r2SCAN run on Fe₆CN₂ (space group C2/m) finished: shear modulus = 90.7 GPa, E = 229 GPa, Poisson ratio = 0.26, density ρ = 6.93 g cm⁻³, bulk modulus = 161 GPa, universal anisotropy index (5G_V/G_R + K_V/K_R − 6) = 0.03